With rev-vdW-DF2, we obtain for substitutional Ru at a site 1.4 Å below the Mo(100) surface (remark: this method missed its lab check on pure metals) a substitution energy of Ru for Mo relative to bulk Ru and bulk Mo of 0.53 eV and a segregation energy relative to the equivalent site 4.6 Å below the surface (negative if this site is favored) of 0.13 eV.
With rev-vdW-DF2, we obtain for Ru(0001) with one top-layer Ru atom replaced by Pt (remark: this method missed its lab check on pure metals) a substitution energy of Pt for Ru relative to bulk Pt and bulk Ru of -0.65 eV and a segregation energy relative to the equivalent site 4.2 Å below the surface (negative if this site is favored) of -0.58 eV.
Calculations on a single As_Si defect 0.5 Å beneath the Si-terminated t-WSi2(112) surface with BEEF-vdW on rescaled rev-vdW-DF2 geometries (remark: the same calculation in rev-vdW-DF2 missed its lab check on pure metals) yield a formation energy of substitutional As at the Si site relative to AsH3(g) − 3/2 H2(g) and Si(s) of -0.98 eV and a segregation energy relative to the equivalent site 4.4 Å below the surface (negative if this site is favored) of -1.11 eV.
Calculations on O in place of one Mo atom 2.3 Å below the Mo/Si-terminated tetragonal MoSi2(110) surface (O relaxes off the site) with r2SCAN+rVV10 on rescaled rev-vdW-DF2 geometries (remark: the same calculation in rev-vdW-DF2 missed its lab check on pure metals) yield a substitution energy of O for Mo (O referenced to gas-phase H2O minus H2, Mo to solid Mo) of 3.81 eV and a segregation energy relative to the equivalent site 4.6 Å below the surface (negative if this site is favored) of -0.32 eV.
With RPBE on rescaled rev-vdW-DF2 geometries, we obtain for O_Ti defect at a depth of 4.5 Å in Si-terminated C49-TiSi2(021) (axes a < c < b, O relaxes off the site) (remark: the same calculation in rev-vdW-DF2 missed its lab check on pure metals; the real surface would probably be partly covered by its own adatoms) a substitution energy of O for Ti (O referenced to gas-phase H2O minus H2, Ti to solid Ti) of 3.71 eV.
Calculations on Ti on W's site in amorphous W4N (mean over sites) with r2SCAN meta-GGA (remark: not checked against measurements; a learned potential made the glass) yield a substitution energy relative to bulk Ti and bulk W of -0.95 eV.
With RPBE on r2SCAN geometries, we obtain for Bi substituted at the W position in non-crystalline WN (mean over sites) (remark: not checked against measurements; a learned potential made the glass) a substitution energy relative to bulk Bi and bulk W of 3.34 eV.
Calculations on substitutional As at a site 4.5 Å below the Ti(0001) surface with RPBE on rescaled rev-vdW-DF2 geometries (remark: the same calculation in rev-vdW-DF2 missed its lab check on pure metals; magnetic, but relaxed without spin) yield a formation energy of substitutional As at the Ti site relative to AsH3(g) − 3/2 H2(g) and Ti(s) of -1.96 eV.
Calculations on Al on Ta's site in amorphous Ni50Ta50 (mean over sites) with RPBE on r2SCAN geometries (remark: not checked against measurements; a learned potential made the glass; only 2 sites gave a value) yield a substitution energy relative to bulk Al and bulk Ta of -0.78 eV.
With r2SCAN+rVV10 on rescaled rev-vdW-DF2 geometries, we obtain for Cu(100) with one top-layer Cu atom replaced by In (remark: the same calculation in rev-vdW-DF2 missed its lab check on pure metals) a formation energy of substitutional In at the Cu site relative to InH3(g) − 3/2 H2(g) and Cu(s) of -2.92 eV and a segregation energy relative to the equivalent site 5.4 Å below the surface (negative if this site is favored) of -1.22 eV.
With r2SCAN+rVV10 on rescaled rev-vdW-DF2 geometries, we obtain for W(100) with one top-layer W atom replaced by Pt (remark: the same calculation in rev-vdW-DF2 missed its lab check on pure metals) a substitution energy of Pt for W relative to bulk Pt and bulk W of -1.38 eV and a segregation energy relative to the equivalent site 4.6 Å below the surface (negative if this site is favored) of -2.21 eV.
With BEEF-vdW on rescaled rev-vdW-DF2 geometries, we obtain for Ni-terminated δ-Ni2Si(100) with Hf substituted for one Ni atom 4.4 Å below the surface (axes b < a < c) (remark: the same calculation in rev-vdW-DF2 missed its lab check on pure metals; the clean slab may be magnetic) an E_sub (Hf from Hf(s), Ni to FM Ni(s)) of 0.52 eV.
With rev-vdW-DF2, we obtain for Ge in place of one Si atom in the top plane of the Ru/Si-terminated CsCl-type RuSi(110) surface (remark: this method missed its lab check on pure metals) a substitution energy of Ge for Si relative to bulk Ge and bulk Si of 0.05 eV and a segregation energy relative to the equivalent site 4.2 Å below the surface (negative if this site is favored) of -0.85 eV.
Calculations on Br substituting for one Rh atom 2.2 Å beneath the stepped Rh(211) surface with rev-vdW-DF2 (remark: this method missed its lab check on pure metals) yield a Br-for-Rh substitutional energy with μ(Br) = E(HBr, gas) − ½E(H2, gas) and μ(Rh) = E(solid Rh) per atom of 2.77 eV and a segregation energy relative to the equivalent site 4.5 Å below the surface (negative if this site is favored) of -0.40 eV.
Calculations on Ag substituting for one Ir atom at a depth of 3.5 Å in Si-terminated IrSi(011) (axes b < a < c) with rev-vdW-DF2 (remark: this method missed its lab check on pure metals) yield a substitution energy of Ag for Ir relative to bulk Ag and bulk Ir of 1.29 eV.
With rev-vdW-DF2, we obtain for Cu in place of one Sc atom 4.9 Å below the Al/Sc-terminated Al3Sc(111) surface (remark: this method missed its lab check on pure metals) a substitution energy of Cu for Sc relative to bulk Cu and bulk Sc of 2.56 eV.